Q: What does r2SCAN+rVV10 give for the reaction Zn(CH3)2(g) → ZnCH3* + CH3* (dissociative adsorption; ZnCH3 goes to the As atom and CH3 to the Ga atom) at two bonded surface atoms (bare Ga and bare As) on clean GaAs(111)A-2×2 (1.66 nm² cell)?
A: The d(Zn–As) at the TS (bond formed) is 2.39 Å, the d(C–Ga) at the TS (bond formed) is 2.09 Å, the TS bond length of the Zn–C bond that is cleaved is 2.38 Å and the lower bound on the imaginary frequency of the transition state is 44 cm-1.

Task: estimate the HSE result for a Si vacancy near the interface of SiO2 on Si(111) (0.9 Å into the Si from interface 1, at a site bonded to 1 O + 3 Si) (remark: one site in one model; includes a wider rearrangement of the stack; the carrier is trapped on other atoms nearby; its rebonding leaves an atom further out short of a bond; a broken-symmetry spin state; this method missed its lab check).
Answer: thermodynamic transition level ε(0/-1) relative to the Si valence band maximum 0.94 eV, trap level depth Ec − Et for the 0/-1 transition, relative to Ec of silicon 0.18 eV, defect level (0/-1) above EV of a-SiO2 4.44 eV and EC − Et (0/-1, a-SiO2) 3.03 eV